We ran PBEsol on HSE06 geometries on Au on Al's site in wurtzite AlN [P63mc] (charge +1, spin 3/2, about C3v symmetry, nucleus: N with 4 Al at 1.89 to 1.93 Å, 3.07 Å from the atom with the most spin) and found that its isotropic part of the nitrogen-14 hyperfine tensor is 1.24 MHz, its axial part b of the ¹⁴N hyperfine interaction (A∥ = a_iso + 2b) is 0.45 MHz, its quadrupolar coupling constant CQ for nitrogen-14 is 0.15 MHz and its Voronoi spin population of the atom is 0.040 electrons.